First-principles data

At the DD-RSH-CAM level, CdAl2SeTe3 (space group P1, No. 1) (uniaxial [010] strain of +3%) shows a calculated E_g (direct) of 2.653 eV.
According to BLYP, CaCu2SiS4 (space group I-42m, No. 121) (uniaxial [100] strain of +0.8%) has an atomic volume of 21 Å³/atom.
At the PBEsol level, Ag4Br3I (space group I-42m, No. 121) shows a K_0 of 36 GPa.
At the PBEsol level, Zr3NbTi4Ge4 (space group Amm2, No. 38) shows a DOS within ~0.4 eV of E_F of 0.805 states/eV per atom, a G_H of 69.27 GPa, an aggregate Young's modulus Y (VRH) of 179.1 GPa, a highest zone-center phonon frequency of the computed cell of 335.9 cm⁻¹, a ΔH_mix relative to NbTiGe (I4/mmm) and ZrTiGe (I4/mmm) of -2.570 meV/atom and a ν_VRH of 0.293.
At the r²SCAN level, LiMoOsGa (space group F-43m) (on the lattice of LiMoOsAl) (remark: without LO-TO splitting) shows a top zone-centre optical mode of 442 cm⁻¹.
According to HISS+SOC, Pb4Se2STe (space group Cm, No. 8) (uniaxial [001] strain of +2%) has an atomic volume of 30 Å³/atom.
At the r2SCAN+rVV10 level, Pb3Ge5 (space group Pmm2) (remark: doubtful: it includes the strain energy of another functional's geometry) shows a formation energy from the elements of 0.2 eV per atom.
At the PBEsol level, Ti2ZnAl3 (space group Cmmm) shows a formation energy from the elements of -0.4 eV per atom.
According to PET-OMat-S (machine-learned potential), Ti4CN3 (space group P-3m1, No. 164) (remark: without LO-TO splitting) has a top zone-centre optical mode of 724 cm⁻¹.
At the TPSS level, RbNaMg2Sb2 (space group P4mm, No. 99) shows a formation energy from the elements of -0.6 eV per atom.
According to PBEsol, Sr2ScNbO6 (space group C2/m, No. 12) (remark: doubtful) has an orientationally averaged effective hole mass (harmonic average) of 2.200 mₑ.
According to HSE06, CsO4I (space group F-43m, No. 216) (remark: without LO-TO splitting) has a top zone-centre optical mode of 867 cm⁻¹.